| compound | space group | system | method | remark | result |
|---|---|---|---|---|---|
| CoFe2Ge | P4/mmm | +0.5% biaxial strain in the (100) plane | DFT-r2SCAN | - | density of electronic states g(E) within roughly 0.2 eV on either side of the Fermi level 0.628 states/eV per atom; mean Fermi speed 4.305 10⁵ m/s; spin polarization near the Fermi level -45.57 %; maximum local spin moment 2.912 Bohr magnetons; energy relative to the unstrained structure 0.375 meV atom⁻¹; average in-plane stress (tensile positive) 0.932 GPa |
| L12 SnNi3 | - | +1.6% uniaxial strain along [001], other dimensions held | DFT-PBEsol | - | density of electronic states g(E) within roughly 0.2 eV on either side of the Fermi level 0.702 states/eV per atom; mean Fermi speed 1.457 10⁵ m/s; energy relative to the unstrained structure 2.669 meV atom⁻¹; uniaxial stress (tension positive) 4.255 GPa |
| TaRu5 | Cmmm | - | DFT-r2SCAN | - | density of electronic states g(E) within roughly 0.2 eV on either side of the Fermi level 0.940 states/eV per atom |
| SnZn2AuSr | I4mm | - | DFT (LDA) | - | density of electronic states g(E) within roughly 0.2 eV on either side of the Fermi level 0.373 states/eV per atom |
| Ga3ZrHf2 | Cmmm | +2.25% biaxial strain in the (001) plane, other dimensions held | DFT-r2SCAN | - | density of electronic states g(E) within roughly 0.2 eV on either side of the Fermi level 0.628 states/eV per atom; energy relative to the unstrained structure 14.65 meV atom⁻¹; average in-plane stress (tensile positive) 5.451 GPa |
| TaWMoAs3 | R3 | - | PBEsol+SOC | - | density of electronic states g(E) within roughly 0.2 eV on either side of the Fermi level 0.583 states/eV per atom |
| CaIn2Si2 | P-3m1 | - | DFT-PBEsol | - | density of electronic states g(E) within roughly 0.2 eV on either side of the Fermi level 0.152 states/eV per atom; Voigt–Reuss–Hill shear modulus 30.12 GPa; Young's modulus (Voigt–Reuss–Hill average) 75.97 GPa; C11 109.6 GPa; C12 40.67 GPa; C13 30.32 GPa |
| LaYSn2 | P4/mmm | - | rMS-RPBEl | - | density of electronic states g(E) within roughly 0.2 eV on either side of the Fermi level 0.887 states/eV per atom |
| Ti2MoNbRu4 | P4/mmm | - | HSEsol+SOC | - | density of electronic states g(E) within roughly 0.2 eV on either side of the Fermi level 0.689 states/eV per atom |
| δ-AuSn | P63/mmc | +1% uniaxial strain along [11-20], other dimensions held | DFT-HSE06 | - | density of electronic states g(E) within roughly 0.2 eV on either side of the Fermi level 0.306 states/eV per atom; mean Fermi speed 12.59 10⁵ m/s; energy relative to the unstrained structure 0.844 meV atom⁻¹; uniaxial stress (tension positive) 1.203 GPa |
| Sn2GeSi | Pmm2 | -0.75% biaxial strain in the (001) plane | r2SCAN-L | - | density of electronic states g(E) within roughly 0.2 eV on either side of the Fermi level 0.043 states/eV per atom |
| AlCuAg | I4mm | - | LDA (VWN) | - | density of electronic states g(E) within roughly 0.2 eV on either side of the Fermi level 0.226 states/eV per atom; mean Fermi speed 10.97 10⁵ m/s |
| Fe3WSi2 | P4/mmm | - | DFT (LDA) | - | density of electronic states g(E) within roughly 0.2 eV on either side of the Fermi level 0.537 states/eV per atom |
| Al2RhRu2Ti | Cmmm | +1.2% uniaxial strain along [010] | DFT (LDA) | - | density of electronic states g(E) within roughly 0.2 eV on either side of the Fermi level 0.419 states/eV per atom |
| MoSnS3Te | P3m1 | - | DFT (LDA) | doubtful | density of electronic states g(E) within roughly 0.2 eV on either side of the Fermi level 0.331 states/eV per atom |
| AlGaCu | P4/nmm | - | DFT-PBEsol | - | density of electronic states g(E) within roughly 0.2 eV on either side of the Fermi level 0.284 states/eV per atom; Voigt–Reuss–Hill shear modulus 49.72 GPa; Young's modulus (Voigt–Reuss–Hill average) 127.7 GPa; intraband plasma frequency ω_p (isotropic average) 7.891 eV; intraband plasma frequency ω_p (E ∥ ab) 8.041 eV; Drude plasma frequency for light polarized along c 7.583 eV |
| TiHfC2 | Pmmn | - | DFT-HSE06 | - | density of electronic states g(E) within roughly 0.2 eV on either side of the Fermi level 0.088 states/eV per atom; Voigt–Reuss–Hill shear modulus 198.5 GPa; Young's modulus (Voigt–Reuss–Hill average) 473.4 GPa; Poisson's ratio ν_H in the Hill approximation 0.192; polycrystalline longitudinal sound velocity 7.521 km s⁻¹; shear sound speed (polycrystalline) 4.641 km s⁻¹ |
| ZrNbCN | R3m | - | rVV10 | - | density of electronic states g(E) within roughly 0.2 eV on either side of the Fermi level 0.355 states/eV per atom; mean Fermi speed 6.301 10⁵ m/s |
| CoPtO2 delafossite | - | - | DFT-HSE06 | - | density of electronic states g(E) within roughly 0.2 eV on either side of the Fermi level 0.055 states/eV per atom |
| ZrIr2Ga | I4/mmm | - | vdW-DF | - | density of electronic states g(E) within roughly 0.2 eV on either side of the Fermi level 0.253 states/eV per atom; mean Fermi speed 8.110 10⁵ m/s |
| Ir2LaSiAs | I4mm | - | DFT-r2SCAN | - | density of electronic states g(E) within roughly 0.2 eV on either side of the Fermi level 0.350 states/eV per atom; intraband plasma frequency ω_p (isotropic average) 3.639 eV; intraband plasma frequency ω_p (E ∥ ab) 3.153 eV; Drude plasma frequency for light polarized along c 4.454 eV; directionally averaged resistivity–mean free path product 19.84 10⁻¹⁶ Ω m²; resistivity–mean free path product in the basal plane 23.32 10⁻¹⁶ Ω m² |
| CoN | F-43m | at 12 GPa | DFT-HSE06 | - | density of electronic states g(E) within roughly 0.2 eV on either side of the Fermi level 0.565 states/eV per atom; mean Fermi speed 6.072 10⁵ m/s |
| AuTiZr2 | P4/mmm | -1.6% biaxial strain in the (100) plane | MS2 | - | density of electronic states g(E) within roughly 0.2 eV on either side of the Fermi level 0.877 states/eV per atom; mean Fermi speed 2.629 10⁵ m/s |
| Au3Sc4 | R-3m | - | r2SCAN+SOC | - | density of electronic states g(E) within roughly 0.2 eV on either side of the Fermi level 0.928 states/eV per atom |
| Al2Pd3 | I4/mmm | - | DFT-r2SCAN | - | density of electronic states g(E) within roughly 0.2 eV on either side of the Fermi level 0.302 states/eV per atom; intraband plasma frequency ω_p (isotropic average) 7.086 eV; intraband plasma frequency ω_p (E ∥ ab) 7.683 eV; Drude plasma frequency for light polarized along c 5.709 eV; directionally averaged resistivity–mean free path product 9.606 10⁻¹⁶ Ω m²; resistivity–mean free path product in the basal plane 8.016 10⁻¹⁶ Ω m² |
| Zn4YMg3 | P4/mmm | - | MS2 | - | density of electronic states g(E) within roughly 0.2 eV on either side of the Fermi level 0.424 states/eV per atom |
| CaBa3 | Cmmm | - | r2SCAN+SOC | - | density of electronic states g(E) within roughly 0.2 eV on either side of the Fermi level 1.246 states/eV per atom |
| Au3Ba2 | R-3m | - | BEEF-vdW | - | density of electronic states g(E) within roughly 0.2 eV on either side of the Fermi level 0.571 states/eV per atom |
| Cu5Sn | F-43m | - | DFT-PBEsol | - | density of electronic states g(E) within roughly 0.2 eV on either side of the Fermi level 0.409 states/eV per atom; intraband plasma frequency ω_p (isotropic average) 6.848 eV; directionally averaged resistivity–mean free path product 8.769 10⁻¹⁶ Ω m² |
| BSi2Bi | I-42d | - | LAK | - | density of electronic states g(E) within roughly 0.2 eV on either side of the Fermi level 0.089 states/eV per atom |
| Cu3Ni2Mg | P6/mmm | - | DFT-PBEsol | - | density of electronic states g(E) within roughly 0.2 eV on either side of the Fermi level 0.519 states/eV per atom; Voigt–Reuss–Hill shear modulus 66.71 GPa; Young's modulus (Voigt–Reuss–Hill average) 172.6 GPa; C11 219.2 GPa; C12 96.94 GPa; C13 85.12 GPa |
| Cd4Sr | I4/mmm | - | DFT (LDA) | - | density of electronic states g(E) within roughly 0.2 eV on either side of the Fermi level 0.528 states/eV per atom |